B2 YAu by DFT (r2SCAN) -> formation energy -0.92 eV/atom
ordered In$_{0.2}$Ga$_{0.8}$ [I4/mmm] by DFT (r2SCAN) -> electrons per atom (filled shells, In 5s) 1.4, band centre from the Fermi level (filled shells, In 5s) -3.79 eV, electrons per atom (filled shells, In 5p) 1.2, band centre from the Fermi level (filled shells, In 5p) -4.06 eV, electrons per atom (filled shells, Ga 4s) 1.1, band centre from the Fermi level (filled shells, Ga 4s) -6.12 eV
CePaN2 [R-3m] by DFT (r2SCAN) -> states at Fermi level with spin-orbit coupling 0.62 per eV per atom
Sr$_{7}$Pd$_{2}$Ag$_{2}$ [Imm2] by DFT (r2SCAN) -> mean Bader basin volume (Sr) 25.5 Å³, mean Bader basin volume (Pd) 50.8 Å³, mean Bader basin volume (Ag) 51.6 Å³
CaSbF$_{5}$ [Cc], 121Sb Mössbauer spectrum by DFT (r2SCAN) -> isomer shift against InSb (Sb) -6.99 mm/s, quadrupole coupling (Sb) 11.31 mm/s, field gradient Vzz (Sb) -25.8 ×10²¹ V/m², field gradient's asymmetry (Sb) 0.38
BaCuGaGe$_{2}$ [I$\bar{4}$m2] by DFT (r2SCAN) -> reflectance (450 nm) 52 %, reflectance (550 nm) 55 %, reflectance (633 nm) 53 %, reflectance (650 nm) 51 %
CsCrP$_{2}$Se$_{5}$S$_{2}$ [C2] by r2SCAN+rVV10 -> energy above hull 0.0 meV/atom, cohesive energy 3.45 eV/atom, density 3.89 g/cm³
C$_{16}$H$_{28}$N$_{2}$O$_{5}$ [P1] by hybrid DFT (HSE06) -> computed band gap 5.12 eV
KBaInBr$_{6}$ [P$\bar{3}$1c] by r2SCAN+rVV10 -> mean Bader basin volume (K) 22.4 Å³, mean Bader basin volume (Ba) 29.3 Å³, mean Bader basin volume (In) 15.1 Å³, mean Bader basin volume (Br) 42.9 Å³
SrTeSe2 [Pm] by r2SCAN+rVV10 shifted to the HSE06 gap -> computed onset above band gap 0.22 eV, onset of direct absorption at 10 per μm 1.54 eV, direct absorption at 589 nm 28 per μm, efficiency of an ideal solar cell 0.5 μm thick by direct absorption 24.8 %
ordered In$_{1.5}$Ga$_{0.5}$Bi [Pmc2$_{1}$] by r2SCAN+rVV10 -> interband ε2 (0.5 eV) 138, interband ε2 (0.75 eV) 94, interband ε2 (1 eV) 81, interband ε2 (1.25 eV) 63, interband ε2 (1.5 eV) 54, interband ε2 (2 eV) 29
GdBi3O4Br4 [P4mm] by r2SCAN+rVV10 -> electron mass (in the ab plane) 0.26 m_e, electron mass (along c) 32 m_e
Ta$_{2}$NiIr [P4/mmm] by DFT (r2SCAN) -> mean Bader charge (Ta) 1.04 e, mean Bader charge (Ni) -0.50 e, mean Bader charge (Ir) -1.58 e
LaCu3 [Pnma] by DFT (r2SCAN) -> permittivity at 633 nm (ε1) -7.0, permittivity at 633 nm (ε2) 21
TiNb$_{3}$C$_{2}$P$_{2}$ [P3m1] by DFT (r2SCAN) -> elastic constant (C11) 381 GPa, elastic constant (C12) 116 GPa, elastic constant (C13) 156 GPa, elastic constant (C33) 409 GPa, elastic constant (C44) 198 GPa, elastic constant (C14) 5.2 GPa
potassium magnesium phosphate [P2$_{1}$/c] by DFT (r2SCAN) -> hole mass (along b) 32 m_e